Calculated properties

1. TaAu2NaSe4 [P-42m]: HSE theoretical energy gap 1.56 eV
2. LaTlSe2 [P63/mmc]: r2SCAN+rVV10 E_f -1.64 eV per atom
3. BeMn2B2 [Cmmm]: r²SCAN volume 8.3 Å^3/atom
4. NbTiN3 [R-3]: r²SCAN ε_∞ (r2SCAN) 14.80
5. HgPdCl4 [P-421m]: HSE theoretical energy gap 2.33 eV
6. Li4Cr2RuO7 [P1]: r2SCAN+rVV10 largest atom-resolved magnetic moment 2.32 μB, μ_0M 0.39 T
7. SeOBr2 [I-4]: r2SCAN+D4 E_f -0.34 eV per atom; vs observed: SeOBr2 (phase not stated): formation enthalpy = -140 kJ/mol (298.15 K)
8. GdTaB4 [P6/mmm]: r²SCAN largest atom-resolved magnetic moment 6.99 μB, absolute spin polarisation at the Fermi level 15 %